Calculated properties

crystal  space group  functional  average volume per atom [Å³ per atom]
BiSn3Cu4  Pmm2, orthorhombic  SG4  18.9
SiTe  Cmc2_1, orthorhombic  rVV10  29.2